Simulation summary

Crystal & Space group & Case & Theory & Displacement of N from the lattice site [Å] \\
\hline
3C-gallium monophosphide & - & N incorporated on the P sublattice (N$_{\mathrm{P}}$), zero net charge & DFT (r2SCAN) & 0.00 \\
beta-Ga2O3 & C2/m & N on O's site, threefold (two tetrahedral Ga neighbors) O site, charge +1, N relaxed off the site & DFT (r2SCAN) & 0.58 \\
zinc-blende indium monoarsenide & F$\bar{4}$3m & N incorporated on the As sublattice (N$_{\mathrm{As}}$), zero net charge & DFT (r2SCAN) & 0.00 \\
zinc-blende GeSi & - & N incorporated on the Ge sublattice (N$_{\mathrm{Ge}}$), ordered structural model, charge-neutral, 1 unpaired e⁻, nitrogen displaced from the site on relaxation & DFT (r2SCAN) & 0.63 \\